ordered In<sub>0.5</sub>Ga<sub>0.25</sub>Al<sub>0.25</sub>Sb [P-4m2] by DFT-LDA → volume 30.9 Å³/atom
Pt-Ru-Ga-Al compound PtRu<sub>2</sub>GaAl<sub>2</sub> [Cmmm] by PET-OMat-S (machine-learned potential) → volume 13.9 Å³/atom